DFT results

Crystal & Space group & System & Functional & Result \\
\hline
Ga3AlN4 & Cm & (001) surface, ending in Ga over N and, on the other side, ending in Ga over N, N and Al & DFT-r2SCAN & averaged surface energy E$_{surf}$ 2.93 J/m2; mean tensile surface stress averaged over in-plane directions -0.2 N/m \\
Ni5O8 & C2/m & (110) surface, ending in O over Ni and, on the other side, ending in O over O & r2SCAN+U & averaged surface energy E$_{surf}$ 1.33 J/m2; unoccupied surface-state position below the conduction band edge 0.45 eV; mean tensile surface stress averaged over in-plane directions 0.4 N/m \\
MgFeIr$_{4}$Ga$_{2}$ (101) & P4/mmm, #123 & terminated by half a plane of Ir over 2 Ga, 2 Ir and MgFe and, on the other side, terminated by half a plane of Ir over MgFe, 2 Ir and 2 Ga & DFT-r2SCAN & averaged surface energy E$_{surf}$ 2.48 J/m2; mean tensile surface stress averaged over in-plane directions 2.5 N/m \\
La6As5Se & C2/m & (010) surface, ending in La2As2 over La2As2 and, on the other side, ending in La2AsSe over La2As2 & r2SCAN+rVV10 & averaged surface energy E$_{surf}$ 1.31 J/m2; mean tensile surface stress averaged over in-plane directions 0.9 N/m \\
Mn2CoAl & F-43m & (111) surface, ending in Mn over Al and, on the other side, ending in Mn over Co & DFT-r2SCAN & averaged surface energy E$_{surf}$ 2.43 J/m2; mean tensile surface stress averaged over in-plane directions 1.0 N/m \\
zinc-blende HgSe & F-43m & (111) surface, ending in Se over Hg and, on the other side, ending in Hg over Se & r2SCAN+rVV10 & averaged surface energy E$_{surf}$ 0.68 J/m2; mean tensile surface stress averaged over in-plane directions -0.7 N/m \\
Sr$_{2}$Pd (101) & Pnma, #62 & terminated by Sr over Sr and, on the other side, terminated by Pd over Sr & DFT-r2SCAN & averaged surface energy E$_{surf}$ 0.46 J/m2; mean tensile surface stress averaged over in-plane directions 1.1 N/m \\
La$_{4}$Pt$_{2}$Bi (001) & Cmcm, #63 & terminated by La over Pt and, on the other side, terminated by LaBi over La & DFT-r2SCAN & averaged surface energy E$_{surf}$ 0.74 J/m2; mean tensile surface stress averaged over in-plane directions 0.2 N/m \\
thiospinel FeSc$_{2}$S$_{4}$ (100) & - & terminated by half a plane of Fe over Sc$_{2}$S$_{4}$ & DFT-r2SCAN & averaged surface energy E$_{surf}$ 0.55 J/m2; mean tensile surface stress averaged over in-plane directions 0.7 N/m \\
Nb$_{6}$RhPd (100) & Pm-3, #200 & terminated by Nb over Nb$_{2}$Rh and, on the other side, terminated by Nb$_{2}$Pd over Nb & DFT-r2SCAN & averaged surface energy E$_{surf}$ 2.54 J/m2; mean tensile surface stress averaged over in-plane directions 2.9 N/m \\
TaFeRu$_{2}$ (100) & Fm-3m, #225 & terminated by TaFe over 2 Ru and, on the other side, terminated by 2 Ru over TaFe & DFT-r2SCAN & averaged surface energy E$_{surf}$ 3.18 J/m2; mean tensile surface stress averaged over in-plane directions 3.1 N/m \\
MoCr2MnAl2 & P4mm & (101) surface, ending in CrMn0.5 (out of CrMn) over 2 Al and, on the other side, ending in 0.5 Mn (out of CrMn) over MoCr & DFT-r2SCAN & averaged surface energy E$_{surf}$ 2.22 J/m2; mean tensile surface stress averaged over in-plane directions 1.5 N/m \\
GeSi$_{64}$ (110) & P-43m, #215 & terminated by half a plane of Si over GeSi$_{16}$ and, on the other side, terminated by half a plane of Si over 16 Si and 16 Si & DFT-r2SCAN & averaged surface energy E$_{surf}$ 1.49 J/m2; mean tensile surface stress averaged over in-plane directions 0.7 N/m \\
HfMo2 & Fd-3m & (311) surface, ending in Hf over 3 Mo and, on the other side, ending in Mo over Hf & DFT-r2SCAN & averaged surface energy E$_{surf}$ 2.86 J/m2; mean tensile surface stress averaged over in-plane directions 2.7 N/m \\
CaYPt4Si4 & P4mm & (101) surface, ending in PtSi over PtSi and PtSi and, on the other side, ending in CaY over PtSi & DFT-r2SCAN & averaged surface energy E$_{surf}$ 1.37 J/m2; mean tensile surface stress averaged over in-plane directions 1.3 N/m \\
ZnInGeAs$_{3}$ (001) & Cm, #8 & terminated by half a plane of Zn over As & r2SCAN+rVV10 & averaged surface energy E$_{surf}$ 1.02 J/m2; mean tensile surface stress averaged over in-plane directions 0.6 N/m \\
PrCuSb$_{2}$ (001) & P4/nmm, #129 & terminated by 2 Sb over Pr and, on the other side, terminated by Pr over Sb & DFT-r2SCAN & averaged surface energy E$_{surf}$ 1.06 J/m2; mean tensile surface stress averaged over in-plane directions -0.7 N/m \\
Sc6RhTe2 & P-62m & (11-20) surface, ending in Sc over 2 Sc and, on the other side, ending in Sc over 2 Sc and RhTe2 & DFT-r2SCAN & averaged surface energy E$_{surf}$ 0.98 J/m2; mean tensile surface stress averaged over in-plane directions 0.0 N/m \\
Mg$_{2}$CdSeS$_{2}$ (100) & Cmc2$_{1}$, #36 & terminated by CdSe over MgS and, on the other side, terminated by MgS over MgS & r2SCAN+rVV10 & averaged surface energy E$_{surf}$ 0.58 J/m2; energy of occupied surface states above the valence band maximum 0.23 eV; mean tensile surface stress averaged over in-plane directions 0.3 N/m \\
EuCuIn$_{4}$ (010) & Cmcm, #63 & terminated by half a plane of In over In & DFT-r2SCAN & averaged surface energy E$_{surf}$ 0.71 J/m2; mean tensile surface stress averaged over in-plane directions 0.9 N/m \\
Nb3Au2 & I4/mmm & (103) surface, ending in Nb over Nb and Au and, on the other side, ending in Nb over Au & DFT-r2SCAN & averaged surface energy E$_{surf}$ 2.10 J/m2; mean tensile surface stress averaged over in-plane directions 1.9 N/m \\
Pd$_{5}$AgP (001) & P4/mmm, #123 & terminated by PdAg over 2 Pd and, on the other side, terminated by 2 Pd over P & DFT-r2SCAN & averaged surface energy E$_{surf}$ 1.34 J/m2; mean tensile surface stress averaged over in-plane directions 1.7 N/m \\
YPtSn (11-21) & P-62m, #189 & terminated by PtSn over Y and, on the other side, terminated by 2 Pt over 2 Y & DFT-r2SCAN & averaged surface energy E$_{surf}$ 1.12 J/m2; mean tensile surface stress averaged over in-plane directions 1.6 N/m \\
Sr$_{2}$ScGeSe$_{5}$ (001) & Cmc2$_{1}$, #36 & terminated by Sr over Se and, on the other side, terminated by Se over Sr, Se and Ge & r2SCAN+rVV10 & averaged surface energy E$_{surf}$ 0.73 J/m2; mean tensile surface stress averaged over in-plane directions 0.3 N/m \\